Calculated properties

ZnSnBi2(11-20) slab (R3m, No. 160), 4.6 Å film | PBEsol | surface energy per unit area: 0.37 J/m2
PdPt(1 0 0) slab (P4/nmm, No. 129), 8.2 Å film | LDA | surface energy per unit area: 2.38 J/m2
BAl2As2Sb(1 0 0) slab (Imm2, No. 44), 7.8 Å film | LDA (remark: doubtful: it includes the strain energy of another functional's geometry) | surface energy per unit area: 0.93 J/m2
alpha-LiBi(1 1 0) slab, 11.8 Å film | optB86b-vdW (remark: doubtful: it includes the strain energy of another functional's geometry) | surface energy per unit area: 0.48 J/m2
MnNiP (Pnma), (010) surface, 5.2 Å film | PET-OMat-S (machine-learned potential) | surface energy per unit area: 1.69 J/m2
Ti2CN(11-20) slab (R-3m, No. 166), 9.1 Å film | PBE | surface energy per unit area: 3.16 J/m2
La2SSe2(11-20) slab (P-6m2, No. 187), 4.6 Å film | PBEsol (remark: doubtful: it includes the strain energy of another functional's geometry) | surface energy per unit area: 0.51 J/m2
InSb(0 1 0) slab (Pmmn, No. 59), 12.0 Å film | PBE | surface energy per unit area: 0.20 J/m2